DFT results

monazite-(Nd) (NdPO₄)
functional: HSEsol
remark: of the electrons alone, at long wavelengths
RI: 1.79
optical anisotropy Δn: 0.0647
measured: refractive index 1.793 (monazite, at 589 nm, least principal value, natural mineral)